First-principles data

At the B2GP-PLYP-D3(BJ)//ωB97X-D3(BJ) level, the reaction TaOF(g) + e⁻ → TaF⁺(g) + O(g) + 2e⁻ (remark: not checked against measurements) shows a thermochemical threshold E_th(0 K) of 15.59 eV.
According to ωB97M-V//ωB97X-D3(BJ), the dissociative (e,2e) reaction of gas-phase TiClBr3 leading to neutral TiClBr2 and the Br⁺ ion (remark: not checked against measurements; unsure, as CCSD(T) disagrees) has a thermochemical threshold E_th(0 K) of 14.55 eV.
At the B2GP-PLYP-D3(BJ)//ωB97X-D3(BJ) level, the reaction HONO(g) + e⁻ → N(OH)⁺(g) + O(g) + 2e⁻ (parent molecule: nitrous acid) (remark: this method's mean absolute error is over its lab check's limit) shows a thermochemical threshold E_th(0 K) of 15.12 eV.
At the r2SCAN-D4//ωB97X-D3(BJ) level, the reaction SbHCl(g) + e⁻ → SbH⁺(g) + Cl⁻(g) + e⁻ (remark: not checked against measurements) shows a thermochemical threshold E_th(0 K) of 8.45 eV.
According to PBE0-D3(BJ)//ωB97X-D3(BJ), the reaction TeHF(g) + e⁻ → TeH⁺(g) + F⁻(g) + e⁻ (remark: not checked against measurements) has a thermochemical threshold E_th(0 K) of 9.12 eV.
According to r2SCAN-D4//ωB97X-D3(BJ), the gas-phase ion-pair formation e⁻ + Mo(NtBu)Cl → Mo(NtBu)⁺ + Cl⁻ + e⁻ (remark: not checked against measurements) has a thermochemical threshold E_th(0 K) of 7.41 eV.
At the B2GP-PLYP-D3(BJ)//ωB97X-D3(BJ) level, the dissociative (e,2e) reaction of gas-phase PbOF leading to neutral PbF and the O⁺ ion (remark: not checked against measurements) shows a thermochemical threshold E_th(0 K) of 16.29 eV.
At the r2SCAN-D4//ωB97X-D3(BJ) level, the gas-phase ion-pair formation e⁻ + AlMe2(AsH3) → AlMe2⁻ + AsH3⁺ + e⁻ (remark: not checked against measurements) shows a thermochemical threshold E_th(0 K) of 9.37 eV.
According to ωB97M-V//ωB97X-D3(BJ), the gas-phase dissociative electron attachment e⁻ + ZrF(OH)2 → Zr(OH)2⁻ + F (remark: not checked against measurements) has a thermochemical threshold E_th(0 K) of 6.35 eV.
At the PBE0-D3(BJ)//ωB97X-D3(BJ) level, the gas-phase dissociative electron attachment e⁻ + WF6(PMe3) → WF5(PMe3) + F⁻ (remark: not checked against measurements) shows a thermochemical threshold E_th(0 K) of 0.69 eV.
According to r2SCAN-D4//ωB97X-D3(BJ), the gas-phase dissociative ionization e⁻ + Ir(acac)(CO) → Ir(CO)⁺ + acac + 2 e⁻ (acac: acetylacetonato) (remark: not checked against measurements) has a thermochemical threshold E_th(0 K) of 12.46 eV.
According to CCSD(T)//ωB97X-D3(BJ), the reaction RuHCl2(g) + e⁻ → RuCl2⁺(g) + H(g) + 2e⁻ (remark: not checked against measurements) has a thermochemical threshold E_th(0 K) of 12.07 eV.